Calculated properties

According to r2SCAN+rVV10, the band of the twist of SiH2 bonded to Cl and Si (one mode per cell) at the reacting site after the step SiH3Cl(g) → SiH2Cl* + H* (at the two atoms of one dimer (bare Si and bare Si)) on pristine Si(001)(2×1) (in-plane cell area of 2.4 nm²) (remark: not checked against measurements; this method's intensities are noisy on Si and Ge, and weak ones by twofold or more; the product may have lower forms) has an IR intensity per cell with the field normal to the surface of 0.0 km/mol.

At the GGA-PBEsol level, the band of the antisymmetric Zr-Cl stretch of Cl bonded to Zr (one mode per cell) at the reacting site after the step Hf-O-H* + ZrCl4 → Hf-O-ZrCl3* + HCl (earlier: HfCl4 binds at O-H and loses Cl as HCl, then H2O replaces the grafted group's Cl with OH, releasing HCl (three times)) on hydroxylated α-cristobalite SiO2(101) (single silanols, 4.9 OH/nm²) (in-plane cell area of 1.6 nm²) (remark: not checked against measurements; the product may have lower forms) shows an IR intensity per cell with the field normal to the surface of 40 km/mol.